{"compound": "hafnon (hafnium orthosilicate)", "system": "Zn hopping between interstitial positions, path: the lowest for long-range travel along one line, charge 0", "method": "r²SCAN", "remark": "not checked against measurements", "migration energy [eV]": 0.49, "migration volume ΔVm = ∂Em/∂P [Å³]": -1.5, "biaxial strain sensitivity of the activation energy for migration, (001) plane, tension positive [meV/%]": -117, "strain derivative of the migration barrier for uniaxial stress along [100] (tensile strain positive) [meV/%]": -56}
{"compound": "Tb-doped tetragonal (P42/nmc) ZrO₂ with Tb on 18.8% of cation sites and compensating vacancies on 4.69% of O sites", "system": "cell and ions relaxed to zero stress, single Zr₂₆Tb₆O₆₁ SQS cell", "method": "HSE", "remark": "not checked against measurements; the tetragonal cell is distorted, and is tetragonal only on average; nearer to cubic than to tetragonal; 4f levels left out", "calculated band gap Eg (counting any defect levels) [eV]": 5.41}
{"compound": "Al7BN8", "space_group": "Cm, No. 8", "system": "Bi dopant on an Al site, an ordered alloy, on the 4b site with 4 N neighbours at a mean 1.88 Å", "method": "r²SCAN with HSE06 band edges", "E_ZPL (electron capture, initial charge +1) [eV]": 2.97, "reorganisation energy λ for electron capture by a centre of charge +1 [eV]": 0.74, "average phonon energy ⟨ħω⟩ for electron trapping at a defect of charge +1 [meV]": 89, "lower bound on the Huang–Rhys factor S for electron capture in charge state +1": 8.2, "classical CC-diagram barrier to nonradiative electron trapping by a defect of charge +1 [eV]": 1.69, "300 K emission peak width (FWHM) for capture of a CBM electron by the +1 charge state [eV]": 0.62}
{"compound": "F-covered Ag(111) at a coverage of 20.8 F atoms/nm², starting from the clean surface", "system": "reaction F(g) → F(surface), simulation cell with a 0.86 nm² cross-section parallel to the surface", "method": "rev-vdW-DF2//r²SCAN+rVV10", "remark": "r2SCAN+rVV10 missed its lab check; a rebuilt layer, which a real surface needn't reach", "average ΔE of reaction over the coverage range from zero to the present coverage [eV]": -3.41}
{"compound": "amorphous In-Zn-O with In:Zn = 1:2", "system": "O atom (neighbours Zn at 1.90 Å (which has 4 O), Zn at 1.91 Å (4 O), Zn at 1.92 Å (4 O); 2.16 Å from the defect) at an O vacancy (charge 0; the missing O was bonded to 2 In and 2 Zn; nearest metals Zn at 2.1 Å, Zn at 2.2 Å, In at 2.3 Å, In at 2.6 Å and Zn at 3.3 Å)", "method": "HSE06 on r²SCAN geometries", "remark": "such values missed their lab check; a learned potential made the glass", "¹⁷O quadrupole coupling C_Q (eQV_zz/h) [MHz]": 4.81, "η (EFG)": 0.21}
{"compound": "wurtzite AlN", "space_group": "P63mc", "system": "interstitial N next to interstitial N, charge +1, C1 symmetry, atom: one of the defect's two N, with 2 N and 2 Al as neighbours", "method": "r²SCAN", "Einstein wavenumber ν̃_E in the stiffest direction with the remaining atoms held fixed [cm⁻¹]": 1075, "Einstein wavenumber along the intermediate principal axis (all other atoms fixed) [cm⁻¹]": 897, "Einstein-oscillator wavenumber ν̃_E for one atom vibrating along its axis of smallest force constant in an otherwise rigid lattice [cm⁻¹]": 328}
{"compound": "cubic BAs", "space_group": "F-43m", "system": "interstitial Ag, in the growth that favours it most, with chemical potentials relative to the elements of 0 eV for Ag", "method": "r²SCAN with HSE06 band edges", "remark": "a lower state may be missing; not checked against measurements", "defect formation energy of the +1 charge state for EF at the valence band edge [eV]": 5.58, "formation energy with the Fermi level at midgap [eV]": 6.50}
{"compound": "H/Ru(0001) (1 ML, fcc hollow)", "system": "Ru atom (in a molecule with no bond to the surface; bonded to 10 C) of intact adsorbed Ru(EtCp)2, surface coverage 0.99 nm⁻²", "method": "RPBE ΔSCF on r²SCAN+rVV10 geometries", "remark": "not checked against measurements; a charge-transfer final state, so the main line may lie higher; less sure for a transition metal in a compound", "core-level Ru 3d5/2 binding-energy shift (relative to Ru bonded to 10 C in gaseous Ru(EtCp)2, after adding the adsorbate-free surface's work function) [eV]": -0.62}
{"compound": "dinickel silicide (Ni₂Si)", "space_group": "Pnma", "system": "point defect Fe_Ni, lowest-energy inequivalent site", "method": "optB86b-vdW on r²SCAN geometries", "Fe site moment, m(Fe) [Bohr magnetons]": 1.21}
{"compound": "reaction MoH2Cp2* → MoHCp2* + H* on Mo(110) precovered with 4.6 H per nm²", "system": "1.75 nm² of surface per periodic cell", "method": "rev-vdW-DF2", "ΔE_ZPE‡ for the forward reaction [eV]": -0.06}
{"compound": "gaseous VBr3", "system": "name: vanadium tribromide", "method": "G0W0@ωB97X-D3(BJ)//ωB97X-D3(BJ)", "remark": "not checked against measurements", "ionisation energy of occupied level 13, counted from the highest, degenerate levels grouped [eV]": 13.1, "ionisation energy of occupied level 14, counted from the highest, degenerate levels grouped [eV]": 13.3, "ionisation energy of occupied level 15, counted from the highest, degenerate levels grouped [eV]": 24.2}
{"compound": "α-Al₂O₃(0001), clean to start with, with oxygen replaced by 2 fluorine atoms at 0.7 per nm²", "system": "recoil ejection of AlF from the surface, outward-normal kick to AlF (2× Al-O, 1× Al-F surface bonds, Al at −1.63 Å relative to the highest atom), 1.37 nm² cell area, 0 K, one trajectory, 15.34 eV recoil", "method": "r²SCAN molecular dynamics", "F_restoring on AlF at t = 6.76 fs [eV/Å]": 7.01, "F_restoring on AlF at t = 13.87 fs [eV/Å]": 8.67, "F_restoring on AlF at t = 23.78 fs [eV/Å]": 7.97, "F_restoring on AlF at t = 35.99 fs [eV/Å]": 3.48, "F_restoring on AlF at t = 52.59 fs [eV/Å]": 1.83, "F_restoring on AlF at t = 74.12 fs [eV/Å]": 0.24}
{"compound": "(10-14) surface of NiCl₂ with one extra NiCl₂ unit", "system": "reaction Ni(NMe3)2* + 2 Cl* → NiCl2(NMe3)2(g) at the added Ni atom (originally bonded to 4 Cl), simulation cell with a 1.44 nm² cross-section parallel to the surface", "method": "r²SCAN+rVV10", "remark": "not checked against measurements", "energy cost of releasing the etch product from the surface into the gas phase [eV]": 1.64}
{"compound": "thermal ALD of NiAl on Al-terminated NiAl(100) from NiCp(NO), then Al(N(CH3)2)3, then H2", "system": "doses: 10 Pa for 2 s then 100 Pa for 10 s then 100 Pa for 10 s, with 5 s purges", "method": "a mean-field microkinetic model on r²SCAN+rVV10//rev-vdW-DF2 (worse than guessing on published processes)", "remark": "this model missed its lab check; growth from the precursor alone may be false; the precursor already loosens a ligand as it lands; the model has no sink for the precursor's carbon, so any that stays limits growth; saturation is unsure, as dense layers rebuild the surface; no growth of NiAl, with solid AlN favoured; that may be false, as this functional puts deposition too far uphill", "net Al GPC at 200 °C [atoms/nm²]": 0.00, "net Ni GPC at 200 °C [atoms/nm²]": 0.00}
{"compound": "polar orthorhombic Hf₀.₅Zr₀.₅O₂ (space group 29) with cation-site Tm at 12.5% and compensating O vacancies on 3.12% of the O sublattice", "system": "fully relaxed, one Hf₁₄Zr₁₄Tm₄O₆₂ SQS, lowest unconstrained polarization switching pathway found for 32 f.u.", "method": "GGA-PBEsol", "remark": "not checked against measurements", "polarization switching barrier [meV per formula unit]": 38.0}
{"compound": "interstitial H in amorphous In-Si oxide (In:Si = 14:1)", "system": "152-atom sample no. 4, Fermi level at the conduction band minimum, against ½H2", "method": "HSE06 (relaxed in HSE06)", "remark": "a learned potential made the glass; not checked against measurements; includes a lasting rearrangement of the glass", "formation energy at the energetically preferred site for a hydroxyl beside a pair of trapped electrons, net charge -1 [eV]": 0.43}